Simulation summary

* Ba3Se2S (C2/c), at 600 K: r²SCAN+rVV10 third- to second-order force ratio F3/F2 in percent at classical thermal displacements 26, percentage share of four-phonon interactions in the scattering of heat-conducting phonons 15
* HoWB4 (Pbam), at 300 K: r2SCAN third- to second-order force ratio F3/F2 in percent at classical thermal displacements 11, percentage share of four-phonon interactions in the scattering of heat-conducting phonons 3, wave-like tunneling share of κL in percent 1